DFT results

We ran MACE-MPA-0 (machine-learned potential) on tetragonal NdFeSi (neodymium iron silicide) [P4/nmm, #129] (-4.5% (001) biaxial strain) and found that its energy relative to the unstrained cell is 35.49 meV/atom and its mean in-plane stress, positive in tension is -6.181 GPa.
When trigonal Hg3SeTe2 [P3m1, #156] is calculated with PBEsol, the formation energy is -0.2 eV per atom.